Simulation summary

compound, space group, functional, softest optical mode frequency at q = 0 (negative if unstable) [cm⁻¹]
Nb₈Ru₃Cu₅, No. 99, MACE-MPA-0 (machine-learned potential), 17.90